| Formula | System | Method | Remark | Result |
|---|---|---|---|---|
| O vacancy with added H and OH near the interface of GeO2 on Ge(001) | in the amorphous GeO₂, 0.4 Å away from interface 1 | r2SCAN | one site in one model; a lower structure may be missing; not checked against measurements | passivation reaction energy (negative if exothermic) exchanging atoms with H2 molecules and O2 molecules (Fermi level at mid-gap of Ge) -3.45 eV; passivation reaction energy (negative if exothermic) from H2O (Fermi level at mid-gap of Ge) -0.97 eV |
| regular Si-Si bond with added H and OH near the interface of SiO2 on Si(001) (model 3) | depth in Si = 1.6 Å, relative to interface 1 | HSE06 | one site in one model; a lower structure may be missing; its depth differs with its charge; not checked against measurements | passivation reaction energy (negative if exothermic) exchanging atoms with H2 molecules and O2 molecules (Fermi level at mid-gap of Si) -2.66 eV; passivation reaction energy (negative if exothermic) from H2O (Fermi level at mid-gap of Si) -0.05 eV |